DFT results

amorphous InGaZnO4 of low density (5.24 g/cm³), O atom (bonded to 1 In, 1 Ga and 2 Zn; 3.95 Å from the defect) at an O vacancy holding one H (charge -1; as H on metal; the missing O was bonded to 1 Ga and 2 Zn; nearest metals Zn at 1.3 Å, Zn at 1.6 Å, Ga at 1.7 Å, In at 3.1 Å and Zn at 3.5 Å) by r2SCAN meta-GGA (remark: such values missed their lab check; a learned potential made the glass; metals trap two of the electrons, and in HSE06 such forms are almost never as stable as charge +1) -> electric quadrupole coupling constant C_Q of the O-17 nucleus -3.79 MHz, quadrupolar asymmetry parameter η_Q 0.54